Within RPA@PBEsol, ZrFe2OsB2 in No. 65 (remark: doubtful: it includes the strain energy of another functional's geometry) is found to have an enthalpy of mixing ΔH_mix from the P6/mmm end members ZrFe3B2 and ZrOs3B2 of -21.37 meV per atom.